Within MS-PBEl, YFe2Al2C (P4/mmm) is found to have a D(E) averaged from about 0.4 eV below to about 0.4 eV above EF of 0.383 states/eV per atom.